DFT results

formula  symmetry  case  functional  remark  E_f [eV]
AgCu2  Fd-3m  neutral Cu-on-Ag antisite, 48-atom cell, Cu-rich  BEEF-vdW  doubtful: it includes the strain energy of another functional's geometry  0.37
Ta2Ge  I4/mcm, no. 140  neutral Ge monovacancy, 24-atom supercell, Ta-rich conditions  OFR2  doubtful: it includes the strain energy of another functional's geometry  1.29
barium cadmium pyrophosphate  P-1, no. 2  neutral P antisite on the Cd site, relative to the pure elements, supercell of 44 atoms  DFT-r2SCAN  -  3.43
Zr2Hf3S6Te4  P1, no. 1  neutral S monovacancy (site 4 of 6), relative to the pure elements, supercell of 30 atoms  rVV10  doubtful: it relaxed to a cell whose proportions differ from the given one's by over 8%  3.75
Ni3La2P4  P-4m2, no. 115  neutral P monovacancy (3-fold site), relative to the pure elements, supercell of 36 atoms  DFT-r2SCAN  -  2.07
SnZrS3Se  Imm2, no. 44  neutral S antisite on the Se site, relative to the pure elements, supercell of 24 atoms  DFT-PBEsol  -  -0.32
Cs4Cu2SbBi  Amm2, no. 38  neutral Sb monovacancy, relative to the pure elements, supercell of 32 atoms  DFT-HSE06  doubtful: it includes the strain energy of another functional's geometry  3.37
NiSrGe2  P2/m, no. 10  neutral Ni interstitial, relative to the pure elements, supercell of 32 atoms  r2SCAN+rVV10  -  1.11
FeMnGe  P-62m, no. 189  neutral Mn monovacancy, relative to the pure elements, supercell of 27 atoms  DFT-HSE06  doubtful: it includes the strain energy of another functional's geometry  0.37
Al2NiTi  P3m1, no. 156  neutral Al antisite on the Ti site, relative to the pure elements, supercell of 36 atoms  DFT-HSE06  doubtful: it includes the strain energy of another functional's geometry  -0.58
Pd6Y2B  P4/mmm, no. 123  neutral B monovacancy, relative to the pure elements, supercell of 36 atoms  DFT-HSE06  doubtful: it includes the strain energy of another functional's geometry  -1.05
Cu3Co2Zr3  P31m, no. 157  neutral Cu antisite on the Zr site, relative to the pure elements, supercell of 24 atoms  DFT-PBEsol  -  1.64
In6SrBa4  P-6m2, no. 187  neutral In monovacancy (5-fold site), relative to the pure elements, supercell of 33 atoms  rMS-RPBEl  doubtful: it includes the strain energy of another functional's geometry  1.04
Nb2WReSe8  Pmm2  neutral Re-on-Nb antisite (site 2 of 2), 24-atom cell, from the pure elements  DFT-r2SCAN  doubtful: it includes the strain energy of another functional's geometry  1.07
Ti2Hf3C2N3  R-3m, no. 166  neutral C monovacancy, relative to the pure elements, supercell of 40 atoms  PET-MAD-S 1.6 (machine-learned potential)  -  1.71
ZnHg2SeTe2  P3m1, no. 156  neutral Se monovacancy, relative to the pure elements, supercell of 24 atoms  optB88-vdW  doubtful: it includes the strain energy of another functional's geometry  1.09